Crystal, Method, Charge state with the lowest formation energy at midgap EF [e], Highest stable charge state [e], Most negative thermodynamically stable charge [e]
chlorine-for-sulfur substitution paired with a neighbouring sulfur vacancy within the same sulfur sublayer of free-standing 1L 2H-MoS2, hybrid DFT (HSE06), 0.00, 1, -1